DFT results

compound & symmetry & theory & formation energy [eV/atom] \\
\hline
SrSnAs$_2$ & I$\bar{4}$2d & r2SCAN+rVV10 & -0.67 \\
Mn$_3$NiC & Pm$\bar{3}$m & r2SCAN & -0.03 \\
NiBBi & C2/m & r2SCAN+rVV10 & 0.04 \\
Cr$_3$Fe$_3$Ge$_2$B & P$\bar{6}$2m & r2SCAN & -0.01 \\
CuMg2AlTe4 & I-4 & r2SCAN & -0.72 \\
YScSe$_3$ & Pnma & r2SCAN & -2.06 \\
SrGa2Sn3 & Pmc21 & r2SCAN & -0.37 \\
Si$_5$C$_2$O$_{14}$ & P$\bar{4}$n2 & PBE0 & -2.44 \\
NaCuTe & F$\bar{4}$3m & r2SCAN+rVV10 & -0.51 \\
RbIn$_2$ & Pm$\bar{3}$m & r2SCAN & -0.22 \\
MgAl2TiO6 & Pna21 & r2SCAN & -3.27 \\
BaSrZrO4 & Cmcm & r2SCAN & -3.39 \\